First-principles data

Hf2TiIrO8 (Cmm2), (010) surface, 10.1 Å film
functional: r²SCAN
work function: 5.63 eV

SrMgPd2Ga (I-4m2), (100) surface, 4.2 Å film
functional: GGA-PBEsol
work function: 3.23 eV

Al2 Ca4 N1, (110)-oriented film, ~8 Å thick, indexed on the ordered crystal's axes
functional: HSE
work function: 2.78 eV

C1 N2 Nb1 Ta2(11-20) slab (P3m1, trigonal), 7.4 Å slab
functional: r²SCAN+SOC
work function: 4.44 eV

F1 La1 P1 Rh1(100) slab (P4/nmm, tetragonal), 7.8 Å slab
functional: r²SCAN
work function: 3.51 eV

Hf3RuPd2, (110) film, about 9 Å thick
functional: GGA-PBEsol
work function: 4.10 eV

gadolinium monosilicide(010) slab (Pnma, orthorhombic), 5.8 Å slab
functional: PBEsol+U
work function: 3.43 eV

ScRhPtIn, (100) film, about 11 Å thick, with Ga for the outermost In
functional: HSE
remark: doubtful
work function: 3.92 eV

B1 Br1 Cl4 La4(100) slab (C2/m, monoclinic), 8.6 Å slab
functional: HSE
work function: 2.74 eV

N2 O1 Zr6(001) slab (Pnnm, orthorhombic), 19.5 Å slab
functional: DFT-LDA
work function: 3.26 eV

Co2Ni3 (I4/mmm), (101) surface, 9.7 Å film
functional: r²SCAN
work function: 4.44 eV

Al2 Fe3(010) slab (Fdd2, orthorhombic), 12.3 Å slab
functional: GGA-PBEsol
remark: doubtful: the cells may differ in a second way, such as a distortion that only some of them made, so their differences needn't come from the stated change
work function: 4.45 eV

Ca2 Pd3 Sb1(10-10) slab (P63/mmc, hexagonal), 4.8 Å slab
functional: HSE
work function: 2.92 eV

Au1 In1 Sn1(110) slab (F-43m, cubic), 4.7 Å slab
functional: r²SCAN
work function: 4.34 eV

Y3Cu2Zn4 (C2/m), (001) surface, 7.6 Å film
functional: GGA-PBEsol
work function: 3.64 eV

CaPt2GeSi (P4/nmm), (100) surface, 12.7 Å film
functional: rev-vdW-DF2
work function: 4.20 eV

B2 ScAg(110) slab (Pm-3m, cubic), 14.4 Å slab
functional: r²SCAN+rVV10
work function: 3.79 eV

Ti2Ir3Sn2 (R3m), (11-20) surface, 11.0 Å film
functional: r²SCAN+SOC
work function: 4.37 eV

C1 N1 Zr4(110) slab (I41md, tetragonal), 5.4 Å slab
functional: v2-sregTM
work function: 3.25 eV

Ru3 Sc1 Sn2(10-10) slab (P-3m1, trigonal), 7.8 Å slab
functional: BEEF-vdW
work function: 4.19 eV

Cu2GeTe3, (010) film, about 13 Å thick
functional: HSE
remark: doubtful: this k-mesh is coarse for a metal
work function: 4.75 eV

C1 Hf1 Nb1 S1(11-20) slab (P-6m2, hexagonal), 8.3 Å slab
functional: HISS
work function: 3.67 eV

AmP (Fm-3m), (001) surface, 8.4 Å film
functional: r²SCAN
work function: 3.75 eV

Ga2 N1 Sc6(111) slab (Fm-3m, cubic), 10.0 Å slab
functional: r²SCAN+rVV10
remark: doubtful: the smearing may have much effect on the result
work function: 3.88 eV